{"formula": "NaBiO2", "sg": "R-3m", "xc": "MACE-MPA-0 (machine-learned potential)", "incompressibility [GPa]": 61}